Computed values

We ran r2SCAN meta-GGA on BaTi₄(PO₄)₆ (space group R3̄, No. 148) (at a temperature of 600 K) and found that its intragranular κ_lat along the a axis (grain size 100 nm) is 1.3 W/mK, its κL along b in a single 100 nm grain is 1.3 W/mK and its single-grain lattice thermal conductivity κl (c axis, 100 nm grain) is 1.5 W/mK. When holes in In5As3S3 (space group Pmm2) is calculated with HSE06 + SOC, the maximum power factor divided by relaxation time at 300 K is 6.0 ×10¹⁰ W/(m K² s), the maximum power factor divided by relaxation time at 600 K is 12 ×10¹⁰ W/(m K² s) and the maximum power factor divided by relaxation time at 900 K is 16 ×10¹⁰ W/(m K² s). When BaVN₂ (space group Cmce, No. 64) is calculated with r2SCAN meta-GGA, the static dielectric constant is 24.5. We ran r2SCAN+U on CaVO2 (space group R-3m) (at 300 K) and found that its cutoff frequency for 50% of the phonon heat transport is 131 1/cm and its cutoff frequency for 90% of the phonon heat transport is 261 1/cm.